{"formula": "KLiWO4", "sg": "I-4", "xc": "HSE06", "theoretical energy gap [eV]": 6.44}
{"formula": "RuAg", "sg": "Pm-3m", "xc": "PBEsol", "electronic density of states near the Fermi level (within about 0.2 eV) [states/eV per atom]": 1.449, "⟨v_F⟩ [10⁵ m/s]": 3.739}
{"formula": "FeCo3Ni4", "sg": "Immm", "case": "biaxially strained by +1.6% in the (100) plane", "xc": "OFR2", "theoretical energy gap [eV]": 0.00}
{"formula": "KTlCl2", "sg": "R-3m", "xc": "PBEsol", "ΔE_f [eV atom⁻¹]": -1.47}
{"formula": "TcPdO4", "sg": "P21/c", "case": "in the unit cell of MnPdO4", "xc": "PBEsol+DMFT", "largest persistent d-electron local moment in the paramagnet [Bohr magnetons]": 0.700, "maximum equal-time d-shell moment [Bohr magnetons]": 1.823, "m*/m_band": 1.657}
{"formula": "RuNi8", "sg": "I4/mmm", "xc": "MACE-MPA-0 (machine-learned potential)", "K_0 [GPa]": 215}
{"formula": "MgVF6", "sg": "Fm-3m", "xc": "LDA", "total magnetic moment per atom [μB/atom]": 0.12}
{"formula": "Hf2InSi2", "sg": "Immm", "xc": "PET-OMat-S (machine-learned potential)", "ΔE_f [eV atom⁻¹]": -0.37}
{"formula": "Mg2Ge2SbPAs2", "sg": "P1", "xc": "r²SCANh", "theoretical energy gap [eV]": 1.52}
{"formula": "Mg2Cd2SeTe3", "sg": "Amm2", "xc": "LDA", "theoretical energy gap [eV]": 0.94}
{"formula": "MoB", "sg": "I41/amd", "case": "ε_[001] = +2%, uniaxial", "experimental value": "unstrained MoB (α, I41/amd): band gap = 0 eV (metallic, no gap)", "xc": "HSE06", "theoretical energy gap [eV]": 0.00}
{"formula": "Yb4P2O", "sg": "I4/mmm", "xc": "MACE-MPA-0 (machine-learned potential)", "lowest optical-branch frequency at the BZ center (negative for an imaginary mode) [cm⁻¹]": 53.86}
{"formula": "IrPd2NiSi4", "sg": "Pm", "xc": "vdW-DF3-opt1", "volume [Å³ per atom]": 14.0}
{"formula": "Ru7Rh", "sg": "P-6m2", "xc": "PBEsol", "electronic density of states near the Fermi level (within about 0.2 eV) [states/eV per atom]": 0.807}
{"formula": "FeCo2InN", "sg": "P4/mmm", "xc": "PET-OMat-S (machine-learned potential)", "volume [Å³ per atom]": 11.4}
{"formula": "O", "sg": "P42/mnm", "xc": "LDA", "maximum spin magnetic moment on a single atom [Bohr magnetons]": 0.621}
{"formula": "AgSbO2", "sg": "R-3m", "xc": "HSE06", "electronic density of states near the Fermi level (within about 0.2 eV) [states/eV per atom]": 0.207, "⟨v_F⟩ [10⁵ m/s]": 3.503, "single-crystal elastic constant C11 [GPa]": 75.24, "single-crystal elastic constant C12 [GPa]": 55.65, "single-crystal elastic constant C13 [GPa]": 56.79, "single-crystal elastic constant C33 [GPa]": 217.2}
{"formula": "α-quartz GeO2", "sg": "P3121", "case": "ε_[1-100] = +0.75%, uniaxial", "xc": "HSE06", "remark": "doubtful", "directionally averaged hole effective mass (harmonic mean) [m0]": 3.727}
{"formula": "AcInOS2", "sg": "P4/nmm", "xc": "AM05", "theoretical smallest valence-to-conduction band gap at the same k-point [eV]": 1.545}
{"formula": "TaS2", "sg": "Fmm2", "xc": "LDA", "electronic density of states near the Fermi level (within about 0.2 eV) [states/eV per atom]": 0.783, "⟨v_F⟩ [10⁵ m/s]": 2.615}
{"formula": "HfPdAg", "sg": "I4mm", "xc": "PBEsol", "volume [Å³ per atom]": 17.1}
{"formula": "ScSb", "sg": "P63/mmc", "case": "starting from the NiAs-type structure", "experimental value": "ScSb (Fm-3m): bulk modulus = 58 GPa", "xc": "PBEsol", "K_0 [GPa]": 71}
{"formula": "LuHBrI", "sg": "P-3m1", "xc": "rev-vdW-DF2", "single-crystal elastic constant C33 [GPa]": 32.12, "single-crystal elastic constant C44 [GPa]": 6.93, "Hill-averaged Poisson ratio": 0.248}
{"formula": "Pd4Ag2AlZn", "sg": "P4/mmm", "xc": "r2SCAN", "volume [Å³ per atom]": 15.0}